First-principles data

Compound, Space group, Theory, Bulk modulus [GPa]
Sc-Fe-Ru compound Sc4Fe3Ru, Im-3m, MACE-MPA-0 (machine-learned potential), 119
CaYCuGa, F-43m, PET-OMat-S (machine-learned potential), 54